DFT results

MgPdP (P2_1/m)
functional: DFT-r2SCAN
maximum ρλ over the transport axes: 33.9 ×10⁻¹⁶ Ω m²

Ni4SnAs3 (Imm2)
functional: DFT-r2SCAN
maximum ρλ over the transport axes: 13.8 ×10⁻¹⁶ Ω m²

Ba2MgIn3Sn4 (P-4m2)
functional: DFT-r2SCAN
maximum ρλ over the transport axes: 248 ×10⁻¹⁶ Ω m²

Y3FeIn2Al3 (P-62m)
functional: DFT-r2SCAN
maximum ρλ over the transport axes: 52.7 ×10⁻¹⁶ Ω m²